Computed values

PBEsol predicts that randomly placed W atoms on Ir sites in iridium (space group Fm-3m) (12.0 per 100 lattice sites) has an rms displacement u_rms of atoms from their lattice sites of 0.04 Å and a max. principal strain vs. ideal crystal of equal volume, any cell, ±2 % points of 0.1 %.

PBEsol gives randomly placed Ge atoms on Mo sites in molybdenum (space group Im-3m) (3.0 per 100 lattice sites) an rms displacement u_rms of atoms from their lattice sites of 0.02 Å and a max. principal strain vs. ideal crystal of equal volume, any cell, ±2 % points of 0.1 %.

PBEsol gives randomly placed Nb atoms on Ti sites in titanium disilicide (space group Fddd) (6.2 per 100 lattice sites, or 19% of the Ti sites) an rms displacement u_rms of atoms from their lattice sites of 0.02 Å and a max. principal strain vs. ideal crystal of equal volume, any cell, ±2 % points of 0.1 %.

PBEsol gives randomly placed W atoms on Ru sites in ruthenium (space group P63/mmc) (12.0 per 100 lattice sites) an rms displacement u_rms of atoms from their lattice sites of 0.03 Å and a max. principal strain vs. ideal crystal of equal volume, any cell, ±2 % points of 0.2 %.